C (Fd-3m), Ni on C's site, charge -2, spin 1, about C3v symmetry, nucleus: C with 4 C at 1.52 to 1.55 Å, 3.97 Å from the atom with the most spin, mean of 3 alike
functional: DFT-HSE06
¹³C hyperfine A-tensor eigenvalue closest to zero: 4.58 MHz
¹³C hyperfine principal value A2 (intermediate in magnitude): 4.66 MHz
¹³C hyperfine tensor eigenvalue with the largest absolute value: 6.57 MHz
core-polarization correction to the ¹³C Fermi-contact hyperfine coupling: -0.46 MHz

gallium vacancy in the vicinity of the interface between a pseudomorphic Al0.25Ga0.75N layer and GaN(0001), 3.5-Å depth in Al0.25Ga0.75N relative to interface 2, where Al0.25Ga0.75N meets the (000-1) N-face of GaN, 4 bonds to N
functional: DFT-r2SCAN
remark: one site in one model; the defect moves or rebonds away from this site; includes a wider rearrangement of the stack; the same calculation in HSE06 missed its lab check
effective correlation energy U (negative for negative-U behavior), charge state +3: 0.85 eV

HCOOH(ad) → CHOH(ad) + O(ad) on Cp/Rh(111) (Cp precoverage 1.3 × 10¹⁴ cm⁻²), slab cell with a surface area of 1.57 nm²
functional: rev-vdW-DF2
remark: not checked against measurements
reaction energy at infinite separation of the adsorbed species: 0.13 eV

amorphous SiO2 with 4.1 F atoms/nm², C atom (bonded to 2 H and 2 C; C-C 1.52 Å) of intact adsorbed BuPO3H2, coverage 0.69 × 10¹⁴ cm⁻²
functional: r2SCAN on r2SCAN+rVV10 geometries
remark: one small patch, and a learned potential made the glass; the surface is metastable, as it has a lower form
initial-state Bader charge of C (no core hole): 0.04 e
Bader charge of C with the core hole (hole charge included): -1.05 e
number of electrons gained by the adsorbate on core-hole formation from Bader analysis, which overestimates the charge transfer: 0.05

clean TiN(111), Ti-terminated, etch step CH3Cl(g) → CH3 (on 3 Ti) + Cl (on 3 Ti) (CH3Cl breaking its C-Cl bond), 0.93 nm² slab cell
functional: r2SCAN+rVV10
remark: not checked against measurements; no saddle was found; r2SCAN+rVV10's magnetism here may be an artefact
ETS − EIS: 0.00 eV

amorphous GaZnO_x (Ga/Zn = 5/1), O atom (bonded to 3 Ga; 3.17 Å from the defect) at an O vacancy with one H 3.9 Å away (charge -1; as H on metal; the missing O was bonded to 2 Ga and 2 Zn; the metals nearest to the vacant site are Ga at 1.4 Å, Ga at 1.7 Å, Ga at 2.1 Å, Ga at 3.0 Å and Ga at 3.6 Å)
functional: LAK on r2SCAN geometries
remark: such values missed their lab check; a learned potential made the glass; metals trap two of the electrons
¹⁷O quadrupolar coupling constant C_Q: 5.34 MHz

SiH3/Si-terminated Mo3Si(110) with an Mo precoverage of 17.7 nm⁻², slab cell with a surface area of 1.35 nm²
functional: rev-vdW-DF2
remark: this method missed its lab check on clean surfaces; an adsorbed state may be short-lived
reaction energy of formation from gaseous SiH4 and gaseous H2: -1.20 eV
weakening of adsorption relative to the clean surface (positive if weaker): -0.03 eV

AlN, nearest-neighbor Va_N–Be_Al pair, charge +1, spin 1/2, about Cs symmetry, nucleus: Al with 4 N at 1.88 to 1.91 Å, 3.11 Å from the atom with the most spin
functional: DFT-HSE06
remark: the isotropic part lacks core polarization
aluminum-27 A-tensor principal value closest to zero: 6.26 MHz
intermediate-magnitude principal value of the ²⁷Al hyperfine tensor: 6.28 MHz
principal ²⁷Al hyperfine coupling of largest magnitude: 7.36 MHz

Si(100)(2×1) with two H atoms per dimer (one on each Si), etch step (*Si)2(*SiH)CH + H2O2(g) → (*Si)(*SiH)CH(OH) + *Si(OH) (H2O2 breaking the C-Si back bond; C in place of the reacting Si atom), A_cell = 1.18 nm²
functional: r2SCAN+rVV10
equilibrium length of the product's new C-O bond: 1.45 angstrom
equilibrium length of the product's new Si-O bond: 1.65 angstrom

Pd2Si (P-62m), Mo migration by the interstitial mechanism
functional: DFT-r2SCAN
QTAIM charge of Mo in the ground-state configuration: 0.61 e
μ(Mo) in the lowest-energy state: 0 Bohr magnetons
defect relaxation volume in the ground state: 20.1 Å³
shortest Mo–Si interatomic distance in the most stable configuration: 2.43 angstrom
shortest Mo–Pd interatomic distance in the most stable configuration: 2.47 angstrom

O vacancy plus H close to the interface between amorphous Al2O3 and β-phase Ga2O3(-201), within non-crystalline Al2O3, 5.0 Å from interface no. 1
functional: DFT-r2SCAN
remark: one site in one model; shallow levels aren't counted; the passivant doesn't stay bonded at the defect
stable charge with the Fermi level at the VBM of β-Ga2O3: 3 e
lowest-formation-energy charge state, EF at CBM of β-Ga2O3: 1 e

amorphous GaZnO_x (Ga/Zn = 2/1), Ga atom (bonded to 4 O; 3.94 Å from the defect) at interstitial H (charge -1; as a hydroxyl; nearest metals Ga at 2.5 Å, Zn at 2.5 Å, Zn at 2.5 Å, Zn at 2.6 Å and Ga at 2.7 Å)
functional: DFT-r2SCAN
remark: such values missed their lab check; a learned potential made the glass; metals trap two of the electrons; includes a lasting rearrangement of the glass
⁷¹Ga quadrupole coupling C_Q (eQV_zz/h): -22.4 MHz
asymmetry parameter of the nuclear quadrupole interaction: 0.47

the reaction Sc(Me-amd)Cp2* → Sc(cyclo[CCHCHCHCH])(Me-amd)(Cp)* + H* on Al/Sc-terminated Al3Sc(111) precovered with 15.3 Al per nm², 2.03 nm² cell, Me-amd: N,N'-dimethylacetamidinate
functional: harmonic transition-state theory on RPBE//rev-vdW-DF2
remark: the surface itself rearranges; the layer rearranges into a higher form than its reference, and a lower one may exist; the barrier may be too low, as DFT didn't follow the whole path; only an estimate, as no saddle converged; may be too fast, as any rise to the separated fragments isn't counted
log10 γ at 300 °C, γ = reaction probability per gas-surface collision: -18.9

amorphous GaZnO_x (Ga/Zn = 1/1), Zn atom (bonded to 5 O; 3.90 Å from the defect) at interstitial H (charge -1; as H on metal; nearest metals Zn at 1.7 Å, Zn at 1.8 Å, Ga at 3.0 Å, Ga at 3.1 Å and Ga at 3.1 Å)
functional: DFT-r2SCAN
remark: such values missed their lab check; a learned potential made the glass; usually not the lowest form at this charge; the sign means little, as η is near 1
⁶⁷Zn C_Q: 19.4 MHz
asymmetry parameter of the nuclear quadrupole interaction: 1

NH2- and NH-covered beta-phase Si3N4(0001) (6.0 and 6.0 per nm², respectively), surface N atom (bonded to H and Si, and to Si of the adsorbate; donating an H bond to N; level with the adsorbate-free surface's top heavy atom) beside the adsorbed product of the step N-SiH2Cl* + N2H4 → N-SiH2(NHNH2)* + HCl (earlier: SiH2Cl2 binds at N-H and loses Cl as HCl), coverage 0.67 × 10¹⁴ cm⁻²
functional: PBEsol ΔSCF on r2SCAN+rVV10 geometries
remark: its lab check passed, but had no case like this; the product may have lower forms
EB(N 1s) (adsorbate-free surface E_vac = 0, calibrated to one experimental line): 401.56 eV
N 1s chemical shift referenced to the substrate's own N 1s line: 1.01 eV

amorphous oxide with a metal composition of In:Ga:Zn = 1:3:2, O atom (bonded to 1 In and 2 Zn; 2.84 Å from the defect) at an O vacancy holding one H (charge +1; as H on metal; the missing O was bonded to 2 In, 1 Ga and 1 Zn; nearest metals In at 2.0 Å, Zn at 2.1 Å, In at 2.4 Å, Ga at 3.0 Å and Ga at 3.3 Å)
functional: DFT-r2SCAN
remark: such values missed their lab check; a learned potential made the glass
¹⁷O quadrupolar coupling constant C_Q: 3.65 MHz
asymmetry parameter of the nuclear quadrupole interaction: 0.55

Ag_i near the a-HfO2/a-InGaZn4O7 interface, 3.7 Å from interface 2 on the a-InGaZn4O7 side, q = +5: 4 O neighbours, q = +1: 3 O + 3 Zn neighbours
functional: DFT-HSE06
remark: one site in one model; includes a wider rearrangement of the stack; involves a charge at which the stack's own anions bond to each other; the defect moves or rebonds away from this site; not converged with the cell's size; its depth differs with its charge
effective correlation energy U (negative for negative-U behavior), charge state +4: -0.08 eV

the aqueous cleavage of the Ge-O bond of Ge(OH)3-OSiH3 (a cluster model of SiGe's oxide) by oxalic acid, 3 further explicit waters, etchant at 1 mol/L, associative path
functional: ωB97M-V/C-PCM//B3LYP-D4
remark: this method missed its lab check; in ωB97M-V/SMD it lies below a neighboring minimum, so is no barrier from that side
G_rel of the 4th TS (H transfer, 25 °C, zero at separated reactants): 14.1 kJ/mol
relative Gibbs energy of transition state 6 (separated reactants = 0), H transfer, 25 °C: 35.0 kJ/mol

sinoite (Si2N2O), nearest-neighbor O_N–N_O pair, charge +1, spin 1/2, about C1 symmetry, nucleus: Si with 3 N at 1.66 to 1.70 Å and 1 O at 1.78 Å, 1.66 Å from the atom with the most spin
functional: DFT-HSE06
remark: the isotropic part lacks core polarization
isotropic part of the ²⁹Si hyperfine tensor: 38.8 MHz
²⁹Si anisotropic hyperfine parameter b (with A∥ = a + 2b): -1.59 MHz

gaseous GeCl3(NMe2), name: trichloro(dimethylamino)germane
functional: G0W0@ωB97X-D3(BJ)//ωB97X-D3(BJ)
IE of occupied level 7, numbered from the top with degenerate levels merged: 13.8 eV
IE of occupied level 8, numbered from the top with degenerate levels merged: 14.2 eV
IE of occupied level 9, numbered from the top with degenerate levels merged: 14.3 eV
IE of occupied level 10, numbered from the top with degenerate levels merged: 15.9 eV
IE of occupied level 11, numbered from the top with degenerate levels merged: 16.2 eV
IE of occupied level 12, numbered from the top with degenerate levels merged: 18.2 eV

initially bare W(110), then modified (added O: 7.1 per nm²), recoil ejection of W from the surface, kick along the outward normal to the W atom, which has 10 W-W and 2 W-O bonds to the surface and lies 1.15 Å below the highest atom, 0.85 nm² cell at 0 K
functional: r2SCAN molecular dynamics
remark: this method missed its lab check on differences between elements' cohesive energies; the free atom's calculated spin isn't the real one's; it probably has to squeeze past another atom; from the kinematics of one elastic head-on hit from behind, so not a sputtering threshold
incident He ion energy Ei at which T_max reaches the recoil threshold: 162 eV
incident Ne ion energy Ei at which T_max reaches the recoil threshold: 38.0 eV
incident Ar ion energy Ei at which T_max reaches the recoil threshold: 23.1 eV
incident Kr ion energy Ei at which T_max reaches the recoil threshold: 15.7 eV
incident Xe ion energy Ei at which T_max reaches the recoil threshold: 13.9 eV
lowest primary electron energy able to impart the threshold recoil: 681 keV

single hydrogen atom at an oxygen vacancy site in amorphous In-Ga-Sn oxide, cation ratio In:Ga:Sn = 1:1:1, averaged over sites, EF = CBM, ½O2 and ½H2 references
functional: DFT-HSE06
remark: a learned potential made the glass; not checked against measurements
defect formation energy E^f[X^q] for q = +1: 3.29 eV

the reaction Ru(dmbd)(CO)3(g) + 2 CH3CH2OH(g) → Ru(s) + 2 CH3CHO(g) + 2 CH3CCH(g) + 3 HCHO(g), dmbd: 2,3-dimethylbutadiene
functional: optB88-vdW//rev-vdW-DF2
remark: this method missed its lab check, putting depositions too far uphill
electronic reaction energy ΔEr: 7.14 eV
free energy of reaction, ΔGr, at 200 °C and a partial pressure of 1 bar for each gas: 3.45 eV
free energy of reaction, ΔGr, at 300 °C and a partial pressure of 1 bar for each gas: 2.80 eV
free energy of reaction, ΔGr, at 400 °C and a partial pressure of 1 bar for each gas: 2.16 eV

GaN, point defect Sr_Ga, charge 0, spin 1/2, about Cs symmetry, nucleus: Ga with 4 N at 1.92 to 1.98 Å, 1.98 Å from the atom with the most spin
functional: r2SCAN on HSE06 geometries
remark: the isotropic part lacks core polarization; in a test radical the isotropic part was over 25% off the all-electron value
isotropic hyperfine parameter a(⁶⁹Ga): -71.4 MHz
b(⁶⁹Ga) (axial hf term, A∥ = a + 2b): -2.60 MHz

amorphous InGaO_x (In/Ga = 1/5), Ga atom (with a share of the trapped electrons; neighbours O at 1.87, 1.88 and 1.93 Å; nearest metal Ga at 2.41 Å; 3.5 Å from the defect) at interstitial H (charge -1; as a hydroxyl; nearest metals Ga at 2.3 Å, Ga at 2.5 Å, Ga at 2.6 Å, Ga at 2.7 Å and Ga at 2.9 Å)
functional: DFT-r2SCAN
remark: such values missed their lab check; a learned potential made the glass; metals trap two of the electrons, and in HSE06 such forms are almost never as stable as charge +1; includes a lasting rearrangement of the glass
⁷¹Ga quadrupole coupling C_Q (eQV_zz/h): -19.8 MHz
asymmetry parameter of the nuclear quadrupole interaction: 0.65

gas-phase dissociative ionization e⁻ + Co(CO)2(NO)(PMe3) → Co(CO)(NO)(PMe3)⁺ + CO + 2 e⁻
functional: r2SCAN-D4//ωB97X-D3(BJ)
remark: not checked against measurements
0 K thermochemical threshold energy: 8.91 eV

SiGe (F-43m) with O on 1.56% of the Si sites (3.7×10²⁰ cm⁻³), ordered alloy, periodic array of neutral dopants, at the undoped r2SCAN lattice, site symmetry 3m, no spin-orbit coupling
functional: DFT-r2SCAN
remark: not checked against measurements; another form is close in energy, and other methods may prefer it; other states lie between the host-like edges
computed change in Eg with doping (host-like valence edge to host-like conduction edge): 0.111 eV

gaseous SeMe(CF3), name: methyl(trifluoromethyl)selenium
functional: binary-encounter-Bethe (BEB) theory on G0W0 levels//ωB97X-D3(BJ)
remark: not checked against measurements
electron energy E_max at peak ionization cross section: 88 eV

InN(0001) with co-adsorbed H on surrounding sites, reaction H2O(g) + CH3* → OH* + CH4(g) (exchange with a surface group; the molecule's H atom bonds to the surface group's C atom, and the rest of the molecule stays on the surface) at a surface In atom, 3/4 ML H, with an H-terminated In neighbour, 1.30 nm² supercell
functional: rev-vdW-DF2//r2SCAN+rVV10
remark: not checked against measurements
adsorption energy prior to reaction, negative for binding: -0.92 eV
ΔE_rxn from the separated reactants to the separated products: -0.85 eV
reaction energy from separated reactants to adsorbed products, before desorption: -0.77 eV
E_des (product): -0.08 eV

amorphous SiO2 (densified) containing one interstitial Co atom, EF = (E_VBM + E_CBM)/2
functional: HSE06 on r2SCAN geometries
remark: not checked against measurements; the glass is a bond-switching model
minimum-energy charge state q: 1 e

B on Ta's site in amorphous Ni50Ta50, mean over sites
functional: DFT-r2SCAN
remark: this method missed its lab check; a learned potential made the glass; some hops differ from the host atom's; only 1 site gave a value; sites were chosen for an easy hop of the host's atom
excess activation energy of vacancy-mediated hopping over Ta's own (hop barrier difference less vacancy binding): 0.95 eV

layered hexagonal (held flat) ZnO with Zr on 2.08% of the cation sites and compensating vacancies on 2.08% of the cation sites, stress-free, one quasi-random Zn46ZrO48 cell
functional: DFT-r2SCAN
remark: not checked against measurements
energy relative to the wurtzite phase: 92.2 meV per formula unit